Computed values

GaAl2PAs2 (No. 156) (-1.5% uniaxial strain along [0001]) was studied in DFT (LDA), where its computed Eg (direct) equals 1.157 eV. Na4MgTe2Cl2 (No. 139) was studied in DFT-r2SCAN, where its ⟨ε∞⟩ equals 4.027. Within DFT (LDA), Mn2NiGaN (No. 123) is found to have a DOS near EF (about ±0.2 eV) of 0.587 states/eV per atom, a spin polarization near the Fermi level of -6.42 % and a largest single-site spin moment (m_max) of 1.263 μB. Within DFT (LDA), InGaNAs (No. 160) is found to have a DOS near EF (about ±0.2 eV) of 0.103 states/eV per atom, a Voigt–Reuss–Hill shear modulus of 40.35 GPa, a VRH Young's modulus of 106.3 GPa, an elastic tensor component C11 of 162.1 GPa, an elastic tensor component C12 of 71.08 GPa and an elastic tensor component C13 of 54.51 GPa.